Simulation summary

NbMoCo6 (space group P-6m2) by r2SCAN meta-GGA => formation energy 0.05 eV per atom
Ca2Rh5Ga2Si (space group P4/mbm) by r2SCAN meta-GGA => formation energy -0.70 eV per atom
AgScSnTe3 (space group Cmcm) by r2SCAN+rVV10 => formation energy -0.64 eV per atom
Y2Pt4Ga3Al (space group P-4m2) by r2SCAN meta-GGA => formation energy -1.09 eV per atom
Zr2MnAu (space group P4/mmm) by r2SCAN meta-GGA => formation energy -0.32 eV per atom
HfTi2P (space group Cmcm) by r2SCAN meta-GGA => formation energy -0.94 eV per atom
TlFe2S2 (space group Cmcm) by r2SCAN meta-GGA => formation energy -0.47 eV per atom
BaRh2(SeO3)4 (space group P2/c) by r2SCAN meta-GGA => formation energy -1.18 eV per atom
Rb2CuCo3F12 (space group P-1) by r2SCAN+U => formation energy -2.38 eV per atom
ThZr2Sn (space group Cmcm) by r2SCAN meta-GGA => formation energy -0.42 eV per atom
CaPt2Ga (space group R-3m) by r2SCAN meta-GGA => formation energy -1.01 eV per atom
Sr6MnN5 (space group P6_3/mcm) by r2SCAN meta-GGA => formation energy -0.80 eV per atom
KMgAsTe3 (space group P2_1/m) by r2SCAN+rVV10 => formation energy -0.67 eV per atom
LaIrGe3 (space group I4mm) by r2SCAN meta-GGA => formation energy -0.77 eV per atom
Ba3CdPu2O9 (space group P-3m1) by r2SCAN meta-GGA => formation energy -2.90 eV per atom
Cs3CaNp2O9 (space group P-3m1) by r2SCAN meta-GGA => formation energy -2.68 eV per atom